DFT results

At the r²SCAN level, CsRb$_2$Na$_{15}$As$_6$ [P31m, #157] (remark: doubtful: the gap is so narrow that the bands may be inverted) shows a CBM effective mass of 0.09 m_0.

At the revTPSS level, CsKAs2F8 [C2] (remark: doubtful) shows a harmonic mean of the directional hole effective masses of 6.611 m_0.

According to LAK, the (11$\bar{2}$0) facet of LiBaP [P$\bar{6}$m2, #187] (t$_{film}$ = 17.5 Å) (remark: doubtful: it includes the strain energy of another functional's geometry) has a γ$_{surf}$ of 0.74 J m⁻².

At the HSE06 level, Va$_\text{Al}^{0}$ (5-fold site) in Ba$_2$Au$_2$Al$_6$Si$_3$ [I4mm, #107] (26-atom host supercell) shows a density of states within about 0.4 eV of the Fermi energy of 0.270 states/eV per atom.

According to TM, the (100) surface of Sc2PdSi2 [P4/mbm] (6.3 Å film) has a calculated energy gap of 0.00 eV.

At the PET-OMat-S (machine-learned potential) level, Pd$_3$Nb$_6$S$_{16}$Br$_2$ [P1, #1] (far configuration) (remark: doubtful: it includes the strain energy of another functional's geometry) shows a pair association energy (negative favors association) of -0.098 eV.

According to OFR2, a neutral Al vacancy in RuCo2NiAl4 [P4/mmm] (32-atom cell, from the pure elements) (remark: doubtful: it includes the strain energy of another functional's geometry) has an energy of formation of 3.55 eV.

At the r2SCAN+rVV10 level, the (010) surface of Sc2MnNiO6 [P21/c] (8.0 Å film) (remark: not the ground state) shows a VBM depth below vacuum of 5.87 eV.

At the r2SCAN+D3(BJ) level, a neutral Ga-on-Pt antisite in Mg2PtGaO6 [R3] (40-atom cell) (remark: doubtful: the average over energy may be far from the value at the Fermi level itself, and can even change the other way) shows a density of states within about 0.4 eV of the Fermi energy of 0.447 states/eV per atom.

At the GGA-PBEsol level, Va$_\text{Pd}^{0}$ (site 5 of 7) in Pd$_{13}$In$_3$ [Amm2, #38] (32-atom host supercell) shows a density of states within about 0.4 eV of the Fermi energy of 0.841 states/eV per atom.

At the r²SCAN level, Va$_\text{Ge}^{0}$ in a sheet of AlGeTe$_3$ (40-atom simulation cell, with respect to the elemental phases) shows an energy of formation of 2.36 eV.

According to LDA, Va$_\text{Ge}^{0}$ in CuGe [P6$_3$/mmc, #194] (germanium-rich, 32 atoms/cell) (remark: doubtful: it includes the strain energy of another functional's geometry) has an energy of formation of 1.45 eV.

According to SCAN, a neutral Sb-on-P antisite (next to 2 Al and 2 Ga) in Ga3AlP2Sb2 [Pmm2] (32-atom cell) has a calculated widest gap in the density of states around E$_F$ of 0.468 eV and a calculated occupied-unoccupied gap of 0.468 eV.

According to HSE06, Ge$_\text{i}^{0}$ in CaAg$_2$GeF$_8$ [Cmmm, #65] (24-atom host supercell) has a calculated widest gap in the density of states around E$_F$ of 2.505 eV and a calculated occupied-unoccupied gap of 1.340 eV.

At the LDA level, H$_\text{i}^{0}$ in Hf$_6$NiSe$_2$ [P31m, #157] (27-atom simulation cell, with respect to the elemental phases) (remark: doubtful: it includes the strain energy of another functional's geometry) shows an energy of formation of -0.62 eV.

At the HSE06 level, the (001) surface of Na4LiI5 [Immm] (11.2 Å film) shows a calculated energy gap of 4.11 eV.

At the r2SCAN+SOC level, Ag substituting for Zr in ZrS [P4/nmm] (1 in 16) (remark: doubtful: it includes the strain energy of another functional's geometry) shows an energy of substitution of 2.23 eV.

At the r²SCAN level, Va$_\text{Se}^{0}$ (3-fold site) in Ta$_2$SnSe$_4$ [Cm, #8] (35-atom host supercell) shows a density of states within about 0.4 eV of the Fermi energy of 0.349 states/eV per atom.

According to r²SCAN, the (100) facet of Sr$_4$PbS$_5$ [I4/mmm, #139] (t$_{film}$ = 4.2 Å) has a VBM depth below vacuum of 4.74 eV.

At the HSE06 level, the (100) surface of SrCa2Zn2 [Cmmm] (6.6 Å film) (remark: doubtful: it includes the strain energy of another functional's geometry) shows a γ$_{surf}$ of 0.60 J m⁻².

At the HSE06 level, the (100) facet of CaB$_2$C$_2$ [I4/mcm, #140] (t$_{film}$ = 10.7 Å) shows a mean distance to the closest neighbouring atom of 1.706 angstrom, an extent of the slab's atomic coordinates along the surface normal of 9.633 angstrom and a shortest interatomic contact of 1.411 angstrom.

According to r²SCAN, Pb$_5$SnS$_3$Se$_3$ [P3m1, #156] has a lattice parameter along the a axis of 4.277 angstrom and a c of 20.99 angstrom.

According to MACE-MPA-0 (machine-learned potential), MgY2Pd3 [P4/mmm] has a Hill shear modulus of 32.72 GPa, a Hill Young's modulus E$_H$ of 86.96 GPa, a C$_{11}$ of 110.1 GPa, a C$_{12}$ of 70.64 GPa, a C$_{13}$ of 65.25 GPa and a C$_{33}$ of 142.9 GPa.

At the HSEsol level, ordered Ba$_{2.5}$Sr$_{0.5}$LaIn$_4$ [I4/mmm, #139] shows a calculated energy gap of 0.00 eV.

According to HSE06, Ru$_\text{Al}$ (next to 8 Al and 3 Mn) in gamma2-Mn$_5$Al$_8$ [R3m, #160] (1 out of 16) has an energy of substitution of -1.91 eV.

According to HSE06, Br$_\text{Se}$ in a sheet of Zr$_2$VSe$_6$ (1 out of 24) (remark: doubtful: the run may have ended in a false, metastable or unconverged electronic or spin state) has an electron work function of 6.07 eV.

According to WC, the (10-10) surface of kotulskite (PdTe) [P63/mmc] (7.2 Å film) (remark: doubtful) has a density of states within about 0.2 eV of the Fermi energy of 0.554 states/eV per atom.

At the HSE06 level, Va$_\text{Zr}^{0}$ (4-fold site) in Zr$_4$CuN$_2$ [P2$_1$/m, #11] (28-atom host supercell) shows a density of states within about 0.4 eV of the Fermi energy of 0.416 states/eV per atom.

At the r²SCAN level, the (100) surface of Cs3ReO4 [I-42m] (6.7 Å film) shows a γ$_{surf}$ of 0.27 J m⁻².

According to GGA-PBEsol, Fe$_\text{V}$ (site 2 of 2) in V$_2$Ir$_3$Pt$_3$ [P$\bar{6}$m2, #187] (1 out of 6) has a density of states within about 0.4 eV of the Fermi energy of 0.846 states/eV per atom, a spin polarisation near the Fermi level of 0.62 %, a total magnetization of the cell of 4.213 μ_B and a largest on-site spin moment of 3.011 μ_B.

According to HSE06, the (001) facet of BaSrGe$_3$ [Cmcm, #63] (t$_{film}$ = 10.5 Å) (remark: doubtful: it includes the strain energy of another functional's geometry) has a γ$_{surf}$ of 0.49 J m⁻².

According to r²SCAN, Ni$_\text{Pd}$ in ZrPdIn$_5$ [P4/mmm, #123] (16.7% Ni-doped) has a density of states within about 0.4 eV of the Fermi energy of 0.453 states/eV per atom.